crystal; space group; method; result
Na2SrMnV2O8; P2_1/c; r2SCAN+U; "Vzz(Sr) 4.81 ×10²¹ V/m²; asymmetry parameter of the electric field gradient at Sr 0.18; Sr quadrupolar coupling magnitude 35.5 MHz; highest pure quadrupole resonance frequency of strontium 5.90 MHz"
HfNbB3; Cmcm; r2SCAN meta-GGA; "Vzz(Hf) 8.47 ×10²¹ V/m²; asymmetry parameter of the electric field gradient at Hf 0.10; Hf quadrupolar coupling magnitude 690 MHz; highest pure quadrupole resonance frequency of hafnium 148 MHz; Vzz(Nb) 5.18 ×10²¹ V/m²; asymmetry parameter of the electric field gradient at Nb 0.13"
TlSrInF6; Imma; r2SCAN meta-GGA; "Vzz(Tl) 4.78 ×10²¹ V/m²; asymmetry parameter of the electric field gradient at Tl 0.10; Vzz(Sr) -7.33 ×10²¹ V/m²; asymmetry parameter of the electric field gradient at Sr 0.99; Sr quadrupolar coupling magnitude 54.1 MHz; highest pure quadrupole resonance frequency of strontium 8.26 MHz"
Ba4YMn3O12; R-3m; r2SCAN+U; "Vzz(Y) 0.83 ×10²¹ V/m²; asymmetry parameter of the electric field gradient at Y 0.92"
C20H22CuO4; P-1; r2SCAN+rVV10; "Vzz(Cu) 5.11 ×10²¹ V/m²; asymmetry parameter of the electric field gradient at Cu 0.94; Cu quadrupolar coupling magnitude 27.2 MHz; highest pure quadrupole resonance frequency of copper 15.5 MHz"
BaAg2BSe4; I-42m; r2SCAN meta-GGA; "Vzz(B) 0.21 ×10²¹ V/m²; asymmetry parameter of the electric field gradient at B 0.00; B quadrupolar coupling magnitude 0.207 MHz; highest pure quadrupole resonance frequency of boron 0.104 MHz; Vzz(Se) -25.8 ×10²¹ V/m²; asymmetry parameter of the electric field gradient at Se 0.21"
Cs3TlBr6; P2_1/c; r2SCAN+rVV10; "Vzz(Tl) 4.16 ×10²¹ V/m²; asymmetry parameter of the electric field gradient at Tl 0.32"
C4H8Cl3MoO2; P-1; r2SCAN+rVV10; "Vzz(Mo) 14.4 ×10²¹ V/m²; asymmetry parameter of the electric field gradient at Mo 0.03; Mo quadrupolar coupling magnitude 7.64 MHz; highest pure quadrupole resonance frequency of molybdenum 2.29 MHz"